formula	symmetry	system	method	result	experimental value
Ta2Pd	P4/nmm	-	GGA-PBEsol	lowest zone-center optical phonon frequency (negative if imaginary) 82.32 cm-1	-
Rb3YCl6	R-3	on the lattice of Rb3YBr6	HSE03	lowest zone-center optical phonon frequency (negative if imaginary) 36.32 cm-1	-
O6 Pb1 Ru1 Te1	P312, no. 149	at 2.5 GPa	MACE-MPA-0 (machine-learned potential)	lowest zone-center optical phonon frequency (negative if imaginary) 76.35 cm-1	-
ZrFeRhGa intermetallic	F-43m, no. 216	at 3 GPa	HSE	lowest zone-center optical phonon frequency (negative if imaginary) 199.3 cm-1	-
Al1 Ga3 P3 Sb1	Amm2, no. 38	on the lattice of Ga3AlAs3Sb	r²SCAN	lowest zone-center optical phonon frequency (negative if imaginary) 64.76 cm-1	-
Au3AgZn4 intermetallic	R-3m, no. 166	-	r²SCAN	lowest zone-center optical phonon frequency (negative if imaginary) 38.90 cm-1	-
Al2 As1 Ga1 P2	P3m1, no. 156	at 1.5 GPa	r²SCAN	lowest zone-center optical phonon frequency (negative if imaginary) 72.76 cm-1; lattice thermal conductivity (κ_xx + κ_yy + κ_zz)/3 at 300 K 49.43 W m⁻¹ K⁻¹; phonon thermal conductivity perpendicular to the c-axis at 300 K 55.25 W m⁻¹ K⁻¹; κ_L along the c axis at 300 K 37.79 W m⁻¹ K⁻¹; direction-averaged lattice contribution to the thermal conductivity at 300 K with every element isotopically pure 50.25 W m⁻¹ K⁻¹	-
TiWNi2Zn2 intermetallic	P-3m1, no. 164	-	HSE	lowest zone-center optical phonon frequency (negative if imaginary) 102.2 cm-1	-
shcherbinaite (vanadium pentoxide)	-	-1.5% biaxial strain in the (100) plane	GGA-PBEsol	lowest zone-center optical phonon frequency (negative if imaginary) 58.89 cm-1; average high-frequency dielectric constant 5.594; static refractive index n(0) averaged over directions 2.365	unstrained V2O5 (Pmmn): electronic permittivity 4, refractive index 2.42
1T-hafnium diselenide	P-3m1, no. 164	+1.6% uniaxial strain along [1-100]	PET-MAD-S 1.6+D3(BJ) (machine-learned potential)	lowest zone-center optical phonon frequency (negative if imaginary) 109.4 cm-1	-
1T-ZrTe2	P-3m1	-	rVV10	lowest zone-center optical phonon frequency (negative if imaginary) 96.57 cm-1	-
zinc-blende aluminum antimonide	-	+2.25% shear strain between [110] and [001]	r²SCAN	lowest zone-center optical phonon frequency (negative if imaginary) 311.3 cm-1	-
ZrAgGe2 (zirconium silver germanide)	P4/nmm, no. 129	-	HSE	lowest zone-center optical phonon frequency (negative if imaginary) 77.22 cm-1	-
Al5 As4 Sb1	I-4m2, no. 119	+0.5% uniaxial strain along [001]	GGA-PBEsol	lowest zone-center optical phonon frequency (negative if imaginary) 56.92 cm-1; lattice thermal conductivity (κ_xx + κ_yy + κ_zz)/3 at 300 K 32.57 W m⁻¹ K⁻¹; phonon thermal conductivity perpendicular to the c-axis at 300 K 38.37 W m⁻¹ K⁻¹; direction-averaged lattice contribution to the thermal conductivity at 300 K with every element isotopically pure 32.79 W m⁻¹ K⁻¹	-
Ti4CuAg	P4/mmm	on the lattice of Ti4AuAg	r²SCAN	lowest zone-center optical phonon frequency (negative if imaginary) 84.48 cm-1	-
FrPtF6 (francium platinum fluoride)	R-3m, no. 166	+1% biaxial strain in the (0001) plane	r²SCAN	lowest zone-center optical phonon frequency (negative if imaginary) 43.22 cm-1	-